| crystal | space group | case | method | result |
|---|---|---|---|---|
| Cu2 Ge3 Sr3 | Cmcm | (110) surface plane, film thickness 7.9 Å | HSE12s | calculated E_gap 0.00 eV |
| Al2 Mg1 Se4 | I-42m | - | GGA-PBEsol | elastic constant C44 20.11 GPa; Voigt-Reuss-Hill Poisson ratio ν_VRH 0.299 |